Simulation summary

[PBEsol] Al5Sn (Cmmm) (remark: without LO-TO splitting): highest zone-center phonon frequency = 289 cm-1
[r²SCAN] CuPd₂ (I4/mmm, no. 139): lowest optical phonon at the zone centre (negative if imaginary) = 121.0 cm⁻¹, resistivity from phonons at 300 K (in the basal plane) = 5.132 μΩ cm, resistivity from phonons at 300 K (along c) = 5.871 μΩ cm, electron-phonon coupling constant λ = 0.188, electrons' mean free path at 300 K = 20.71 nm